Computed values

With r2SCAN+D3(BJ)+SOC, we obtain for ordered MgSe0.5Te0.5 (I-42d, #122) a formation energy of -1.23 eV per atom.
Calculations on ZrNb2ReS8 (P3m1, #156) with DFT (LDA) yield a net magnetic moment of 0.00 μB per atom.
With DFT (PBEsol), we obtain for LaCuSi2 (R-3m) (remark: without LO-TO splitting) a highest zone-center phonon frequency of 294 cm⁻¹.
Calculations on gallium(II) sulfide (R3m, #160) ((0001) in-plane biaxial strain of +3%, no out-of-plane cell relaxation) with r2SCAN+D4 yield a theoretical smallest direct gap of 1.631 eV. Measurements on unstrained GaS (P63/mmc) find a smallest direct gap of 2.83 eV (single crystal, 298 K, E0 reflection peak at zone centre, possibly excitonic, same for both polarizations).